- intermetallic Sc2ZrPd (space group P4/mmm): r2SCAN meta-GGA DOS within ~0.4 eV of EF 1.009 states/eV per atom
- intermetallic LaPt2Ga (space group P6_3/mmc), (11-20) surface, t_film = 10.9 Å: r2SCAN meta-GGA DOS within ~0.2 eV of EF 0.453 states/eV per atom
- ordered Sr0.2Ca0.8S (space group C2/m), neutral vacancy on the calcium sublattice (site 2 of 2), 30-atom supercell, referenced to the pure elements: GGA-PBEsol (remark: doubtful) defect formation energy 7.53 eV
- GeSiC (space group I4_1md), (110) surface, t_film = 7.1 Å: PET-MAD-S 1.6 (machine-learned potential) surface energy per unit area 1.72 J/m2
- intermetallic Au5Ag2 (space group P-1), neutral vacancy on the gold sublattice (next to 3 Ag and 9 Au), 28-atom host supercell, Ag-rich regime: GGA-PBEsol defect formation energy 0.76 eV
- MgSiPAs, (010)-oriented film, ~8 Å thick ({110} of the parent tetragonal lattice): HSE06 hybrid DFT calculated energy band gap 1.56 eV
- intermetallic Au4Cu2Zn3 (space group C2/m): r2SCAN meta-GGA DOS within ~0.2 eV of EF 0.266 states/eV per atom
- intermetallic Ba2SnBi2 (space group Immm), (001) surface, t_film = 10.2 Å: mBEEF work function φ 1.69 eV
- BaTeI (space group Immm), (010) surface, 13.0 Å film: GGA-PBEsol surface energy per unit area 0.13 J/m2
- VMoC (space group P3m1), (11-20) surface, 5.9 Å film: optB88-vdW (remark: doubtful: it includes the strain energy of another functional's geometry) surface energy per unit area 3.55 J/m2
- WMo3S4Te4 (space group P-6m2), bismuth-for-sulfur substitution (next to 3 Mo), 1 out of 16: r2SCAN+rVV10 substitution energy 2.11 eV
- Sn3PtS3Se5 (space group P3m1), Zr substituting for Pt, 1 in 4: MS-B86bl calculated maximum gap around the Fermi energy 0.775 eV, calculated HOMO-LUMO gap 0.775 eV